DFT (PBEsol) predicts that the (11-20) face of rhombohedral In₂Mg₂Ca₂Ba (R-3m) (thickness t = 10.2 Å) has a density of states within about 0.2 eV of the Fermi level of 0.731 states/eV per atom.
r2SCAN+D3(BJ) gives the (1 0 0) face of tetragonal Pt₄La₄Sr (I4/m) (thickness t = 19.1 Å) a density of states within about 0.2 eV of the Fermi level of 0.622 states/eV per atom.
r2SCAN+rVV10 gives the (1 0 0) face of orthorhombic CuNiSc (Cmcm) (thickness t = 7.9 Å) a density of states within about 0.2 eV of the Fermi level of 0.649 states/eV per atom.
TM gives the (0001) surface of RhZn2Ga (P63/mmc) (11.9 Å film) a density of states within about 0.2 eV of the Fermi level of 0.488 states/eV per atom.
HSE06 hybrid DFT gives the (1 0 0) face of tetragonal NiPd₄Fe₄ (I4/mmm) (thickness t = 8.0 Å) (remark: doubtful: the cells may be in different spin or electronic states, so their differences needn't come from the stated change) a density of states within about 0.2 eV of the Fermi level of 0.315 states/eV per atom and a spin polarisation near the Fermi level of -39.58 %.
DFT (PBEsol) predicts that SrCd2Ge2 (I4/mmm) has a density of states within about 0.2 eV of the Fermi level of 0.408 states/eV per atom.
r2SCAN+rVV10 predicts that the (10-10) surface of ScPtNiGa (P63mc) (10.8 Å film) has a density of states within about 0.2 eV of the Fermi level of 0.522 states/eV per atom.
DFT (PBEsol) predicts that monoclinic FeBaN₃ (C2/m) has a density of states within about 0.2 eV of the Fermi level of 0.294 states/eV per atom, a spin polarisation near the Fermi level of -43.52 %, a shear modulus (Hill average) of 12.29 GPa, a Young's modulus (Hill average) of 34.09 GPa, a largest spin moment on one atom of 0.213 μB and a Poisson's ratio (Hill average) of 0.386.
HSE06 hybrid DFT predicts that trigonal Al₅NiPt₃ (P3m1) has a density of states within about 0.2 eV of the Fermi level of 0.364 states/eV per atom.
vdW-DF2 gives the (100) surface of VCr7 (I4/mmm) (8.0 Å film) a density of states within about 0.2 eV of the Fermi level of 0.988 states/eV per atom.
r2SCAN+SOC gives the (10-10) face of hexagonal Cu₄Hf₃Si₂ (P-62m) (thickness t = 21.6 Å) a density of states within about 0.2 eV of the Fermi level of 0.407 states/eV per atom.
DFT-LDA predicts that the (0 1 0) face of orthorhombic AlCo₂Zr₂ (Immm) (thickness t = 10.4 Å) has a density of states within about 0.2 eV of the Fermi level of 0.858 states/eV per atom.
r2SCAN+D3(BJ) predicts that a nanosheet of monoclinic OsNaOCl₄ (C2/m) (number of layers: 1) has a density of states within about 0.2 eV of the Fermi level of 0.516 states/eV per atom.
r2SCAN meta-GGA gives the (11-20) surface of CuSnSb (P3m1) (8.1 Å film) a density of states within about 0.2 eV of the Fermi level of 0.600 states/eV per atom.
DFT (PBEsol) predicts that the (10-11) face of hexagonal Pb₃Ca₅ (P6₃/mcm) (thickness t = 10.4 Å) has a density of states within about 0.2 eV of the Fermi level of 0.438 states/eV per atom.
DFT (PBEsol) predicts that Ru2RhCoAl4 (R3m) has a density of states within about 0.2 eV of the Fermi level of 0.501 states/eV per atom, a shear modulus (Hill average) of 120.3 GPa, a Young's modulus (Hill average) of 303.2 GPa, an elastic constant C11 of 375.7 GPa, an elastic constant C12 of 131.3 GPa and an elastic constant C13 of 123.6 GPa.
HSE06 hybrid DFT predicts that the (1 0 1) face of tetragonal Cu₉Ag (P4/mmm) (thickness t = 10.2 Å) has a density of states within about 0.2 eV of the Fermi level of 0.242 states/eV per atom.
DFT-LDA gives a nanosheet of rhombohedral VSb₃Se₈ (R-3m) (N = 2 layers) (remark: doubtful) a density of states within about 0.2 eV of the Fermi level of 0.431 states/eV per atom and a spin polarisation near the Fermi level of 34.61 %.
HISS predicts that the (0 1 0) face of orthorhombic CrZr₂N₃ (Immm) (thickness t = 6.7 Å) has a density of states within about 0.2 eV of the Fermi level of 0.100 states/eV per atom, a spin polarisation near the Fermi level of -72.77 % and a largest spin moment on one atom of 3.152 μB.
r2SCAN+D3(BJ) gives the (1 0 0) face of tetragonal ordered SnAs₀.₈P₀.₂ (I4/mmm) (thickness t = 8.0 Å) (remark: doubtful) a density of states within about 0.2 eV of the Fermi level of 0.396 states/eV per atom.
vdW-DF3-opt1 gives the (010) surface of NbCo2B2 (Cmc21) (19.0 Å film) a density of states within about 0.2 eV of the Fermi level of 0.732 states/eV per atom.
HSE12s predicts that trigonal NiRu₃Mo₂ (P3m1) has a density of states within about 0.2 eV of the Fermi level of 0.785 states/eV per atom.
HSE06+D3(BJ) predicts that a nanosheet of rhombohedral TaZrHfSe₆ (R3) (number of layers: 1) has a density of states within about 0.2 eV of the Fermi level of 0.305 states/eV per atom.
HSE06 hybrid DFT predicts that the (1 0 0) face of tetragonal Ga₃PtSr (I4mm) (thickness t = 10.9 Å) (remark: doubtful) has a density of states within about 0.2 eV of the Fermi level of 0.390 states/eV per atom.